Simulation summary

When an O_i^{0} center in hexagonal Nb5Ge3 (32-site supercell) is calculated with r²SCAN, the maximum atomic displacement in the host lattice is 0.077 angstrom.
When a Li_i^{0} center in ZrTiGe4O12 (space group C2) (36-site supercell) is calculated with r²SCAN, the maximum atomic displacement in the host lattice is 0.343 angstrom.
We ran r²SCAN on a C_i^{0} center in TiNb2Ru4Al (space group R-3m) (32-site supercell) and found that its maximum atomic displacement in the host lattice is 0.383 angstrom.
When a F_i^{0} center in In2AlSb3 (space group Pmmn) (24-site supercell) is calculated with PBEsol, the maximum atomic displacement in the host lattice is 0.543 angstrom.
When a H_i^{0} center in Mg3Pd12Ag (space group P4/mmm) (32-site supercell) is calculated with r²SCAN, the maximum atomic displacement in the host lattice is 0.034 angstrom.
We ran r²SCAN on a Pt_i^{0} center in Y2Pt6P (space group C2/m) (36-site supercell) and found that its maximum atomic displacement in the host lattice is 0.348 angstrom.
We ran r²SCAN on a Cu_i^{0} center in InGa5N5As (space group Cm) (36-site supercell) and found that its maximum atomic displacement in the host lattice is 0.734 angstrom.
When a neutral Si vacancy in K2SiH6 (space group Fm-3m) (36-atom cell) is calculated with HSE06, the maximum atomic displacement in the host lattice is 2.289 angstrom.
When an O_i^{0} center in Ti3PtSe6 (space group R-3) (30-site supercell) is calculated with r²SCAN, the maximum atomic displacement in the host lattice is 0.803 angstrom.
When an O_i^{0} center in Rb2CdZn2O4 (space group C2/m) (36-site supercell) is calculated with r²SCAN, the maximum atomic displacement in the host lattice is 0.563 angstrom.
We ran r²SCAN on an O_i^{0} center in ZnMnAsO (space group P4/nmm) (32-site supercell) and found that its maximum atomic displacement in the host lattice is 0.589 angstrom.
When a neutral Zn-on-Cr antisite in BaZnCr2O8 (space group R-3) (36-atom cell) is calculated with HSE06, the maximum atomic displacement in the host lattice is 0.390 angstrom.
When a B_i^{0} center in Sc6ZnIn (space group P4/mmm) (32-site supercell) is calculated with r²SCAN (remark: doubtful: the cell, or its vacuum, may be too small for this result), the maximum atomic displacement in the host lattice is 0.934 angstrom.
When a neutral Sr-on-Pt antisite (4-fold site) in Sr2Pt4Si3 (space group C2) (36-atom cell) is calculated with r²SCAN (remark: doubtful: the cells may differ in a second way, such as a distortion that only some of them made, so their differences needn't come from the stated change), the maximum atomic displacement in the host lattice is 0.318 angstrom.
When a H_i^{0} center in Mn2RhSe4 (space group P1) (35-site supercell) is calculated with r²SCAN, the maximum atomic displacement in the host lattice is 0.176 angstrom.
We ran r²SCAN on a La_i^{0} center in CaLa2Zn (space group P4/mmm) (32-site supercell) and found that its maximum atomic displacement in the host lattice is 2.541 angstrom.
When an O_i^{0} center in TiAgF6 (space group P-1) (32-site supercell) is calculated with r²SCAN, the maximum atomic displacement in the host lattice is 1.191 angstrom.
We ran PBEsol on a Pd_i^{0} center in ErPd3S4 (space group Pm-3n) (32-site supercell) and found that its maximum atomic displacement in the host lattice is 0.378 angstrom.
We ran r²SCAN on an O_i^{0} center in Ca2RhPt3 (space group R-3m) (24-site supercell) and found that its maximum atomic displacement in the host lattice is 0.202 angstrom.
When a neutral N interstitial in TiPdIn (space group P63/mmc) (36-atom cell) is calculated with r²SCAN, the maximum atomic displacement in the host lattice is 0.344 angstrom.
When an O_i^{0} center in Mg3ZnGa4 (space group P-1) (32-site supercell) is calculated with r²SCAN, the maximum atomic displacement in the host lattice is 0.511 angstrom.
We ran PBEsol on a V_I^{0} center (site 2 of 2) in K2ScTlI6 (space group R3) (30-site supercell) and found that its maximum atomic displacement in the host lattice is 1.805 angstrom.
When a neutral I interstitial in Sr4GeTeI2 (space group P2/m) (32-atom cell) is calculated with r²SCAN, the maximum atomic displacement in the host lattice is 0.966 angstrom.
We ran r²SCAN on a Ge_i^{0} center in Si3CGe2 (space group Cm) (36-site supercell) and found that its maximum atomic displacement in the host lattice is 1.291 angstrom.
We ran r²SCAN on a Pt_i^{0} center in La3Pt4Ge4 (space group Immm) (33-site supercell) and found that its maximum atomic displacement in the host lattice is 0.445 angstrom.
When a neutral Br interstitial in YTlGeBr6 (space group P312) (27-atom cell) is calculated with HSE06, the maximum atomic displacement in the host lattice is 1.386 angstrom.
When a Si_i^{0} center in ThSi2 (thorium disilicide) (space group P6/mmm) (24-site supercell) is calculated with r²SCAN, the maximum atomic displacement in the host lattice is 0.549 angstrom.
We ran PBEsol on a C_i^{0} center in MgSc2Mn (space group P4/mmm) (32-site supercell) and found that its maximum atomic displacement in the host lattice is 0.188 angstrom.
When a V_Mo^{0} center in Ti6Mo2SiC3 (space group C2) (24-site supercell) is calculated with r²SCAN, the maximum atomic displacement in the host lattice is 2.219 angstrom.
When a B_i^{0} center in Ta3Cr (space group P4/mmm) (32-site supercell) is calculated with r²SCAN, the maximum atomic displacement in the host lattice is 0.308 angstrom.
We ran r²SCAN on a neutral O vacancy (4-fold site) in La2Zr2O5Te2 (space group I4/mmm) (33-atom cell) and found that its maximum atomic displacement in the host lattice is 0.066 angstrom.
We ran r²SCAN on a H_i^{0} center in Hf3ZrN2 (space group C2/m) (36-site supercell) and found that its maximum atomic displacement in the host lattice is 0.041 angstrom.